Formula  System  Method  Remark  Result
one F atom replacing one O atom in amorphous In-Ga oxide (In:Ga atomic ratio 1:5)  O site, d(O–Ga) = 1.91, 2.06, 2.07 Å and d(O–In) = 2.33 Å in the defect-free cell  hybrid DFT (HSE06)  a learned potential made the glass; not checked against measurements; one site in one model  reaction energy of filling the O vacancy (negative if favourable) (from ½F2, charge 0 when empty and +1 when filled, Fermi level at the conduction band minimum) -4.39 eV; reaction energy of filling the O vacancy (negative if favourable) (from ½F2, charge +2 when empty and +1 when filled, Fermi level at the conduction band minimum) -4.71 eV
one N atom replacing one O atom in amorphous In-Zn oxide (In:Zn atomic ratio 1:2)  O site originally coordinated by two Zn at 1.96 and 2.03 Å and two In at 2.06 and 2.46 Å  HSE06 (relaxed in HSE06)  a learned potential made the glass; not checked against measurements, and a related check on crystals missed; one site in one model  reaction energy of filling the O vacancy (negative if favourable) (from ½N2, charge 0 when empty and -1 when filled, Fermi level at the conduction band minimum) 1.48 eV; reaction energy of filling the O vacancy (negative if favourable) (from ½N2, charge +2 when empty and -1 when filled, Fermi level at the conduction band minimum) -0.46 eV
a-InGaZnO (In:Ga:Zn = 5:1:6) with one O atom replaced by F  O site coordinated by two Zn (2.02, 2.24 Å) and two In (2.14, 2.36 Å) in the pristine host  DD-PBE0  a learned potential made the glass; not checked against measurements; one site in one model  reaction energy of filling the O vacancy (negative if favourable) (from ½F2, charge 0 when empty and +1 when filled, Fermi level at the conduction band minimum) -4.12 eV; reaction energy of filling the O vacancy (negative if favourable) (from ½F2, charge +2 when empty and +1 when filled, Fermi level at the conduction band minimum) -4.58 eV
one F atom replacing one O atom in amorphous Ga-Zn oxide (Ga:Zn atomic ratio 1:5)  O site, first-shell Zn at 1.82, 2.05, 2.12 and 2.18 Å in the undefected cell  HISS  a learned potential made the glass; not checked against measurements; one site in one model  reaction energy of filling the O vacancy (negative if favourable) (from ½F2, charge 0 when empty and +1 when filled, Fermi level at the conduction band minimum) -3.97 eV; reaction energy of filling the O vacancy (negative if favourable) (from ½F2, charge +2 when empty and +1 when filled, Fermi level at the conduction band minimum) -4.99 eV
N on O's site in amorphous InGaZnO4 (cooled at 3 K/ps)  at an O site originally bonded to Zn at 1.99 Å, In at 2.03 Å, In at 2.05 Å  HSE06 (relaxed in HSE06)  a learned potential made the glass; not checked against measurements, and a related check on crystals missed; one site in one model  reaction energy of filling the O vacancy (negative if favourable) (from ½N2, charge 0 when empty and -1 when filled, Fermi level at the conduction band minimum) 1.02 eV; reaction energy of filling the O vacancy (negative if favourable) (from ½N2, charge +2 when empty and -1 when filled, Fermi level at the conduction band minimum) 0.09 eV
one Cl atom replacing one O atom in amorphous In-Ga oxide (In:Ga atomic ratio 2:1)  O site, d(Ga–O) = 1.86, 1.94 Å and d(In–O) = 2.26 Å in the defect-free cell  HSE06 (relaxed in HSE06)  a learned potential made the glass; not checked against measurements; one site in one model  reaction energy of filling the O vacancy (negative if favourable) (from ½Cl2, charge 0 when empty and +1 when filled, Fermi level at the conduction band minimum) -2.58 eV; reaction energy of filling the O vacancy (negative if favourable) (from ½Cl2, charge +2 when empty and +1 when filled, Fermi level at the conduction band minimum) -1.07 eV
F on O's site in amorphous In-Ga-Zn oxide (In:Ga:Zn = 1:4:1)  at an O site originally bonded to Ga at 1.87 Å, Ga at 2.10 Å, In at 2.18 Å  HISS  a learned potential made the glass; not checked against measurements; one site in one model  reaction energy of filling the O vacancy (negative if favourable) (from ½F2, charge 0 when empty and +1 when filled, Fermi level at the conduction band minimum) -5.17 eV; reaction energy of filling the O vacancy (negative if favourable) (from ½F2, charge +2 when empty and +1 when filled, Fermi level at the conduction band minimum) -4.98 eV
Cl on O's site in amorphous In-Ga-Zn oxide (In:Ga:Zn = 1:1:2)  at an O site originally bonded to Zn at 1.97 Å, In at 2.12 Å, In at 2.17 Å, In at 2.30 Å  hybrid DFT (HSE06)  a learned potential made the glass; not checked against measurements; one site in one model; includes a lasting rearrangement of the glass  reaction energy of filling the O vacancy (negative if favourable) (from ½Cl2, charge 0 when empty and +1 when filled, Fermi level at the conduction band minimum) -1.31 eV; reaction energy of filling the O vacancy (negative if favourable) (from ½Cl2, charge +2 when empty and +1 when filled, Fermi level at the conduction band minimum) -1.15 eV
a-InGaZnO (In:Ga:Zn = 1:1:4) with one O atom replaced by N  O site, d(Ga–O) = 1.85, 1.85 Å and d(Zn–O) = 1.92 Å in the defect-free cell  hybrid DFT (HSE06)  a learned potential made the glass; not checked against measurements, and a related check on crystals missed; one site in one model  reaction energy of filling the O vacancy (negative if favourable) (from ½N2, charge 0 when empty and -1 when filled, Fermi level at the conduction band minimum) -0.44 eV; reaction energy of filling the O vacancy (negative if favourable) (from ½N2, charge +2 when empty and -1 when filled, Fermi level at the conduction band minimum) -0.73 eV
N on O's site in amorphous In-Ga-Zn oxide (In:Ga:Zn = 3:2:1)  at an O site originally bonded to Ga at 1.91 Å, In at 2.17 Å, In at 2.21 Å, Zn at 2.24 Å  DFT (r2SCAN)  a learned potential made the glass; not checked against measurements, and a related check on crystals missed; one site in one model  reaction energy of filling the O vacancy (negative if favourable) (from ½N2, charge 0 when empty and -1 when filled, Fermi level at the conduction band minimum) 0.21 eV; reaction energy of filling the O vacancy (negative if favourable) (from ½N2, charge +2 when empty and -1 when filled, Fermi level at the conduction band minimum) 1.48 eV
one N atom replacing one O atom in amorphous In-Ga oxide (In:Ga atomic ratio 3:1)  O site, first-shell In at 2.15, 2.16, 2.17 and 2.21 Å in the undefected cell  hybrid DFT (HSE06)  a learned potential made the glass; not checked against measurements, and a related check on crystals missed; one site in one model  reaction energy of filling the O vacancy (negative if favourable) (from ½N2, charge 0 when empty and -1 when filled, Fermi level at the conduction band minimum) -0.14 eV; reaction energy of filling the O vacancy (negative if favourable) (from ½N2, charge +2 when empty and -1 when filled, Fermi level at the conduction band minimum) -0.10 eV
a-InGaZnO (In:Ga:Zn = 1:3:6) with one O atom replaced by F  O site, original bond lengths 1.79 Å (Ga), 1.90 Å (Zn), 2.00 Å (Zn)  hybrid DFT (HSE06)  a learned potential made the glass; not checked against measurements; one site in one model; a lower form of another sort isn't counted  reaction energy of filling the O vacancy (negative if favourable) (from ½F2, charge 0 when empty and +1 when filled, Fermi level at the conduction band minimum) -3.61 eV; reaction energy of filling the O vacancy (negative if favourable) (from ½F2, charge +2 when empty and +1 when filled, Fermi level at the conduction band minimum) -3.47 eV